First-principles data

formula, symmetry, case, functional, remark, result
Si2GeSn, P3m1, -3% biaxial strain in the (0001) plane, PET-OMAD-S (machine-learned potential), -, strain energy 20.15 meV/atom; mean in-plane stress σ_∥ (positive = tensile) -4.709 GPa
ordered Ba₀.₅Sr₀.₅TiO₃, No. 225, "-4.5% biaxial strain in (001), no Poisson relaxation", rigid-ion Morse (force field), -, strain energy 68.14 meV/atom; mean in-plane stress σ_∥ (positive = tensile) -22.09 GPa
CoNi₃Si₈, No. 47, shear strain of +1.12% between the [001] and [100] directions, DFT (LDA), -, strain energy 0.134 meV/atom; shear stress 0.319 GPa
Bi₃SbTe₆, No. 160, under biaxial strain of -1% in the (0001) plane, r2SCAN+D3(BJ), -, strain energy 1.546 meV/atom; mean in-plane stress σ_∥ (positive = tensile) -0.715 GPa
LiBiO₂, No. 99, under biaxial strain of +4.5% in the (100) plane, r2SCAN+D4, doubtful: the cell's symmetry or starting geometry may have kept it from a lower structure, strain energy 1.254 meV/atom; mean in-plane stress σ_∥ (positive = tensile) 0.501 GPa
Hf₂NbTa₂C₅, No. 44, shear strain of +1.5% between the [100] and [001] directions, DFT (r2SCAN), -, strain energy 2.170 meV/atom; shear stress 3.974 GPa
Li₂HfO₃, No. 12, under biaxial strain of +2% in the (001) plane, DFT (LDA), -, strain energy 8.304 meV/atom; mean in-plane stress σ_∥ (positive = tensile) 6.712 GPa
ordered Ga₀.₆Al₀.₄Sb, No. 160, uniaxially strained by +1.5% along [11-20], DFT (PBE), -, strain energy 1.485 meV/atom; stress along the uniaxial loading direction (positive for tension) 1.075 GPa
GaBNAs, P-6m2, "+2% uniaxial strain along [11-20], other dimensions held", DFT (LDA), -, strain energy 7.465 meV/atom; stress along the uniaxial loading direction (positive for tension) 7.590 GPa
Cu₃Zn₂, No. 166, under biaxial strain of +1.5% in the (0001) plane, PET-OMAD-S (machine-learned potential), -, strain energy 3.577 meV/atom; mean in-plane stress σ_∥ (positive = tensile) 2.940 GPa
PtCu₃Al₈, No. 21, under biaxial strain of -1% in the (100) plane, PET-OMAD-S (machine-learned potential), -, strain energy 1.642 meV/atom; mean in-plane stress σ_∥ (positive = tensile) -1.774 GPa
Ti₈C₅, No. 166, under biaxial strain of +1.5% in the (0001) plane, PET-OMAD-S (machine-learned potential), -, strain energy 5.541 meV/atom; mean in-plane stress σ_∥ (positive = tensile) 5.012 GPa